Calculations on the reaction [C2H3O2]* + Mo(NtBu)2(NMe2)2 → NMe2* + [C2H3O2]Mo(NtBu)2(NMe2) (Mo(NtBu)2(NMe2)2 = bis(tert-butylimido)bis(dimethylamido)molybdenum) at a full inhibitor layer of acetic acid (bound by AcOH + OH* → C2H3O2* + H2O; 3.4 per nm²) on OH-terminated amorphous SiO2 (4.1 OH nm⁻²) (slab cell with a surface area of 1.45 nm²) with HSE06-D3(BJ)//r²SCAN+rVV10 (remark: not checked against measurements; from a constrained structure, not a true saddle; one patch of a glass that a learned potential made; the slab has a lower form) yield an E_TS relative to the separated reactants of 0.52 eV and a ΔE‡ (from the adsorbed state) of 1.45 eV.